Crystal	Symmetry	Method	Polycrystalline longitudinal sound velocity [km s⁻¹]	Transverse wave speed cT in a polycrystalline solid [km s⁻¹]	Elastic-constant Debye temperature TD [K]
ordered Cs0.5Rb0.5CaH3	#225	DFT-LDA	4.491	2.771	350.5